Crystal  Symmetry  System  Theory  Remark  Result
CdAlPS  R3m  -  DFT (LDA)  -  average electron effective mass 0.17 m_e
ZnCd2C3N6  C2/m  ε_biax = +2% in the (010) plane  optPBE-vdW  -  V/N 13.1 A^3/atom
Ge4S6SeTe  R3m  -  PET-OMat-S (machine-learned potential)  -  elastic stiffness constant C44 20.11 GPa; Hill-averaged Poisson ratio 0.288; polycrystalline longitudinal elastic wave velocity vl 4.210 km/s; shear sound speed (polycrystalline) 2.297 km/s; elastic-constant Debye temperature TD 273.8 K
Li2MgBr4  Cmmm  -  DFT-PBEsol  -  ⟨ε∞⟩ 3.476; long-wavelength refractive index n∞ averaged over polarisation directions 1.864
Al2PAs  P3m1  ε_[0001] = +1.5%, uniaxial  DFT-r2SCAN  -  E_strained − E_unstrained 2.385 meV per atom; stress along the uniaxial loading direction (positive for tension) 2.368 GPa
CrGa2Se4  P-3m1  -  DFT-HSE06  -  computed bandgap energy 0.00 eV
In2Ga2S3Se  R3m  +2% biaxial strain in the (0001) plane, other dimensions held  HLE16  -  computed bandgap energy 1.28 eV
Ba5In  P4/mmm  -2.4% biaxial strain in the (100) plane  MACE-MPA-0 (machine-learned potential)  -  minimum optical phonon frequency ω_min at the Γ point (imaginary modes negative) 26.20 1/cm
Ba2AlTaO6  Fm-3m  -  HSE06+BSE  -  binding energy of the lowest Q = 0 exciton 0.963 eV; n_BSE(589 nm) 2.137
Mg4S2SeTe  I-42m  -  TASK  -  computed minimum direct band gap 4.209 eV
TiZr2S3Se3  P3m1  -  r2SCAN+D3(BJ)  -  V/N 22.9 A^3/atom
MoMgZn2  P4/mmm  -  PET-OMat-S (machine-learned potential)  -  elastic stiffness constant C44 45.03 GPa; Hill-averaged Poisson ratio 0.359; polycrystalline longitudinal elastic wave velocity vl 4.338 km/s; shear sound speed (polycrystalline) 2.035 km/s; elastic-constant Debye temperature TD 270.6 K
Ti3W3Al2C4  P3m1  -  DFT (LDA)  doubtful: it includes the strain energy of another functional's geometry  E_form -0.59 eV atom⁻¹
Cd4SeTe3  P4/mmm  -  HISS  -  V/N 26.6 A^3/atom
BSe  R-3m  ε_biax = -2% in the (0001) plane  PBEsol on HSE06 bands + spin-orbit coupling  -  electron mobility (directional average, 300 K) 612.1 cm²/(V s); average in-plane electron mobility at 300 K (strain plane) 664.1 cm²/(V s); mobility of electrons along the normal to the strained plane at T = 300 K 508.0 cm²/(V s); μh (strain-plane average, 300 K) 127.3 cm²/(V s)
Ti5Cu  Cmmm  -  DFT-PBEsol  -  V/N 15.6 A^3/atom